Simulation summary

Q: What does HSE06 at r2SCAN's lattice give for the H–vacancy complex (H_{i}–V_{Zn}) in zinc-blende ZnTe (charge -1, C3v symmetry)?
A: The H-Te bond distance at the defect in the 64-site cell with one k-point is 1.669 angstrom.